Task: estimate the HSE result for the S_N-Be_Al complex in wurtzite AlN (charge +1, spin 1/2, about Cs symmetry, nucleus: Al with 4 N at 1.87 to 1.90 Å, 1.9 Å from the atom with the most spin, mean of 2 alike) (remark: the isotropic part lacks core polarization).
Answer: ²⁷Al principal hyperfine constant Aii (smallest in magnitude) -24.7 MHz, ²⁷Al principal hyperfine constant Aii (middle in magnitude) -28.0 MHz and largest-magnitude principal component of A(²⁷Al) -28.8 MHz

Q: What does HSE give for the Ca_Al-C_O complex in sapphire (Al2O3) (charge -1, spin 1, about C1 symmetry, nucleus: Al with 5 O at 1.87 to 2.03 Å and 1 C at 1.91 Å, 1.91 Å from the atom with the most spin) (remark: the isotropic part lacks core polarization)?
A: The ²⁷Al principal hyperfine constant Aii (smallest in magnitude) is -29.8 MHz, the ²⁷Al principal hyperfine constant Aii (middle in magnitude) is -32.3 MHz and the largest-magnitude principal component of A(²⁷Al) is -33.5 MHz.